First-principles data

At the r2SCAN+rVV10 level, HfRuTaO7 (space group P2/c) shows a density of 8.20 g/cm³, an energy above competing phases of 61 meV/atom and a cohesive energy of 6.74 eV/atom.

At the r²SCAN level, Mg5Co2Ni6Zn3 (space group R-3m) shows a density of 6.39 g/cm³, an energy above competing phases of 132 meV/atom, a cohesive energy of 3.21 eV/atom and a states at Fermi level of 0.25 per eV per atom.

According to r2SCAN+rVV10, NaSrAuHgAs2 (space group Pmma) has a density of 7.44 g/cm³, a cohesive energy of 2.93 eV/atom and a states at Fermi level of 0.038 per eV per atom.

At the r²SCAN level, LaHfO (space group Pbcm) shows a density of 9.45 g/cm³, an energy above competing phases of 80 meV/atom, a cohesive energy of 6.34 eV/atom and a states at Fermi level of 0.61 per eV per atom.

According to r2SCAN+rVV10, Ge2WO7 (space group Immm) has a density of 5.98 g/cm³, an energy above competing phases of 252 meV/atom and a cohesive energy of 5.47 eV/atom.

At the r²SCAN level, BaAu2O2 (space group I4_1/amd) shows a density of 9.77 g/cm³, an energy above competing phases of 77 meV/atom and a cohesive energy of 4.18 eV/atom.

At the r²SCAN level, Zn2TiMoN4 (space group P3m1) shows a density of 6.53 g/cm³, an energy above competing phases of 81 meV/atom, a cohesive energy of 4.75 eV/atom and a states at Fermi level of 0.03 per eV per atom.

According to r2SCAN+U, AlTiReO6 (space group Cmmm) has a density of 6.57 g/cm³, an energy above competing phases of 38 meV/atom and a states at Fermi level of 0.18 per eV per atom.

At the r²SCAN level, Ru2IrO5 (space group Pm) shows a density of 9.09 g/cm³, an energy above competing phases of 57 meV/atom, a cohesive energy of 5.26 eV/atom and a states at Fermi level of 0.45 per eV per atom.

At the r2SCAN+U level, Ni5SnO4(BO3)2 (space group P2_1/c) shows a density of 5.63 g/cm³ and an energy above competing phases of 48 meV/atom.

At the r2SCAN+rVV10 level, Li2C2O4·10H2O (space group C2/m) shows a density of 1.50 g/cm³, an energy above competing phases of 55 meV/atom and a cohesive energy of 3.94 eV/atom.

At the r²SCAN level, indium antimonate (space group P2_12_12) (non-spin-polarized) shows a density of 6.92 g/cm³ and a cohesive energy of 4.40 eV/atom. Experiment gives InSbO4 (monoclinic) a density of 6.89 g/cm³.

At the r2SCAN+rVV10 level, Cr2RuS5 (space group C2/c) shows a density of 4.88 g/cm³, an energy above competing phases of 132 meV/atom and a cohesive energy of 4.50 eV/atom.

According to r2SCAN+U, MnFe2F8 (space group Fmmm) has a density of 3.55 g/cm³ and an energy above competing phases of 27 meV/atom.

At the r2SCAN+U level, BiFe12O19 (space group Ama2) shows a density of 5.59 g/cm³, an energy above competing phases of 35 meV/atom and a states at Fermi level of 0.26 per eV per atom.

At the r2SCAN+rVV10 level, Rb2HgP (space group R-3m) shows a density of 4.77 g/cm³, an energy above competing phases of 30 meV/atom and a cohesive energy of 1.88 eV/atom.

At the r2SCAN+rVV10 level, bismuth oxide (space group P-42_1c) shows a density of 9.25 g/cm³ and a cohesive energy of 4.06 eV/atom. Measurements on it find a density of 9.14 g/cm³ (β, tetragonal). Measurements on Bi2O3 (P21/c) find a cohesive energy of 1735.6 kJ/mol, or 3.5977 eV per atom (298 K, standard enthalpy of atomisation).

According to r²SCAN, ZnHfN (space group I4/mmm) has a density of 9.69 g/cm³, an energy above competing phases of 309 meV/atom, a cohesive energy of 5.18 eV/atom and a states at Fermi level of 0.22 per eV per atom.

According to r2SCAN+U, Sr3VO5 (space group Pnma) has a density of 4.81 g/cm³ and an energy above competing phases of 70 meV/atom.

At the r²SCAN level, Li23(O2)24 (space group C2/m) shows a density of 2.34 g/cm³, an energy above competing phases of 60 meV/atom and a cohesive energy of 3.35 eV/atom.

At the r2SCAN+U level, CoGaO3 (space group C2/m) (non-spin-polarized) shows a density of 6.02 g/cm³.

At the r2SCAN+rVV10 level, Mg3WP4 (space group Pca2_1) shows a density of 4.55 g/cm³ and a cohesive energy of 4.02 eV/atom.

According to r2SCAN+U, FeSiO4 (space group C2/c) has a density of 3.89 g/cm³ and an energy above competing phases of 246 meV/atom.

According to PBEsol, Zr2Ir3Pt3 (space group Pmmm) has a density of 17.98 g/cm³, an energy above competing phases of 11 meV/atom and a states at Fermi level of 0.48 per eV per atom.